Calculated properties

gaseous MoHF4 by ωB97X-D3(BJ) -> dipole moment 0.42 D
gaseous Ga(C7H9N)Cl2H (C7H9N has SMILES Cc1cncc(C)c1), from the crystal with space group P21/c, 4 formula units per primitive cell by rev-vdW-DF2 -> dipole moment 9.49 D, lowest harmonic wavenumber 13 cm-1, mean Ga-Cl bond length 2.192 Å, mean Ga-N bond length 2.074 Å
gaseous GaBC16H32O, the monomer of Ga2(C8H14BO)2(tBu)4 (C8H14BO has SMILES [O-]B1C2CCCC1CCC2), from the crystal with space group P1, 1 formula unit per primitive cell by rev-vdW-DF2 -> dipole moment 2.18 D
gaseous WHCl4, name: tetrachlorohydridotungsten by ωB97M-V without VV10//ωB97X-D3(BJ) -> dipole moment 1.13 D
gaseous Ga(SiF2CH3)(CH3)2 by ωB97X-D3(BJ) -> dipole moment 2.52 D
gaseous Mo((CH3)3CNH)Cl3 by ωB97X-D3(BJ) -> dipole moment 5.64 D
gaseous GeMe2Cl, name: chlorodimethylgermanium by ωB97M-V without VV10//ωB97X-D3(BJ) -> dipole moment 2.74 D
gaseous Sb(CF3), name: (trifluoromethyl)antimony by ωB97M-V without VV10//ωB97X-D3(BJ) -> dipole moment 2.42 D
gaseous Mo(CH3O)Cl3 by ωB97X-D3(BJ) -> dipole moment 3.46 D
gaseous MoOCl(NMe2), name: chloro(dimethylamido)oxomolybdenum by ωB97M-V without VV10//ωB97X-D3(BJ) (remark: a ground state's spin is unsure) -> dipole moment 4.38 D
neutral Ga atom interacting with a neutral Bi atom in vacuum, lowest state found, positive when the dipole vector (− to +) points toward Bi by scalar-relativistic r²SCAN -> dipole moment (0.8 Å apart) -1.45 D, dipole moment (0.9 Å apart) -0.96 D, dipole moment (1 Å apart) -0.06 D, dipole moment (1.1 Å apart) 0.24 D, dipole moment (1.2 Å apart) 0.22 D, dipole moment (1.3 Å apart) 0.07 D
gaseous Co(dmap)2, dmap: 1-dimethylamino-2-propoxo by PBE0-D3(BJ) -> dipole moment 0.18 D, HOMO energy -5.16 eV, calculated HOMO-LUMO gap 4.95 eV, zero-point energy 912.4 kJ/mol, standard entropy at 298 K 550 J/(mol K), harmonic wavenumber of the strongest infrared band 3016 cm-1
neutral Nb atom interacting with a neutral Rh atom in vacuum, lowest state found, positive when the dipole vector (− to +) points toward Rh by scalar-relativistic r²SCAN -> dipole moment (0.3 Å apart) 1.54 D, dipole moment (0.35 Å apart) 0.90 D, dipole moment (0.4 Å apart) 0.49 D, dipole moment (0.45 Å apart) -1.65 D, dipole moment (0.5 Å apart) -2.01 D, dipole moment (0.6 Å apart) -3.34 D
gaseous SnMe3(NHiPr) by PBE0-D3(BJ) -> dipole moment 0.94 D, HOMO energy -6.11 eV, calculated HOMO-LUMO gap 5.72 eV, zero-point energy 571.7 kJ/mol, standard entropy at 298 K 500 J/(mol K), harmonic wavenumber of the strongest infrared band 775 cm-1
neutral Ga atom interacting with a neutral Ge atom in vacuum, lowest state found, positive when the dipole vector (− to +) points toward Ge by scalar-relativistic r²SCAN -> dipole moment (2 Å apart) -0.36 D, dipole moment (2.2 Å apart) -0.62 D
gaseous Cu(HCOO) by ωB97X-D3(BJ) -> dipole moment 3.30 D
gaseous NbO2Br, name: bromodioxoniobium by ωB97M-V without VV10//ωB97X-D3(BJ) -> dipole moment 4.02 D
gaseous [Ca(NMe2)2]2 by PBE0-D3(BJ) -> dipole moment 8.46 D, HOMO energy -4.19 eV, calculated HOMO-LUMO gap 2.78 eV, zero-point energy 843.5 kJ/mol, standard entropy at 298 K 669 J/(mol K), harmonic wavenumber of the strongest infrared band 2927 cm-1
gaseous [Sc(NH2)3]2 by PBE0-D3(BJ) -> dipole moment 0.04 D, HOMO energy -6.54 eV, calculated HOMO-LUMO gap 5.82 eV, zero-point energy 386.9 kJ/mol, standard entropy at 298 K 533 J/(mol K), harmonic wavenumber of the strongest infrared band 669 cm-1
gaseous TaCl4F, the monomer of Ta4Cl16F4, from the crystal with space group I-4, 1 formula unit per primitive cell by rev-vdW-DF2 -> dipole moment 0.30 D, lowest harmonic wavenumber 68 cm-1
gaseous AlH2(OSiMe3) by PBE0-D3(BJ) -> dipole moment 0.51 D, HOMO energy -7.83 eV, calculated HOMO-LUMO gap 6.77 eV, zero-point energy 337.5 kJ/mol, standard entropy at 298 K 435 J/(mol K), harmonic wavenumber of the strongest infrared band 1106 cm-1
neutral Kr atom interacting with a neutral Re atom in vacuum, lowest state found, positive when the dipole vector (− to +) points toward Re by scalar-relativistic r²SCAN -> dipole moment (0.35 Å apart) -2.23 D, dipole moment (0.4 Å apart) -0.73 D, dipole moment (0.45 Å apart) -0.10 D, dipole moment (0.5 Å apart) -3.19 D, dipole moment (0.6 Å apart) -2.90 D, dipole moment (0.7 Å apart) -2.38 D
gaseous Co(CO)4 by PBE0-D3(BJ) -> dipole moment 0.36 D, HOMO energy -7.06 eV, calculated HOMO-LUMO gap 3.74 eV, zero-point energy 84.7 kJ/mol, standard entropy at 298 K 410 J/(mol K)
neutral Ni atom interacting with a neutral Zr atom in vacuum, lowest state found, positive when the dipole vector (− to +) points toward Zr by scalar-relativistic r²SCAN -> dipole moment (1.2 Å apart) 3.42 D, dipole moment (1.3 Å apart) 3.83 D, dipole moment (1.4 Å apart) 3.73 D, dipole moment (1.5 Å apart) 1.61 D, dipole moment (1.6 Å apart) 1.66 D, dipole moment (1.8 Å apart) 1.74 D